First-principles data

- Zr substituting for Al at the Σ3 (111)[1-10] symmetric tilt grain boundary in CsCl-type RhAl, most stable site, one solute atom per 0.61 nm²: r2SCAN meta-GGA nearest Rh neighbour distance from the Zr solute 2.61 Å, nearest Al neighbour distance from the Zr solute 2.92 Å, V_Voronoi of the Zr solute 14.2 Å³